Computed values

Formula & Space group & Functional & Result \\
\hline
Th4AuAs3 & I4/mmm & r2SCAN+rVV10 & theoretical density 10.28 g cm⁻³; energy above the lowest-energy combination of other phases 19 meV atom⁻¹; atomization energy per atom 6.14 eV/atom; density of states at the Fermi level 0.48 per eV per atom \\
monoclinic MnTiTe2 & P21/c, #14 & HSE06+D3 & V/N 24.5 A^3/atom \\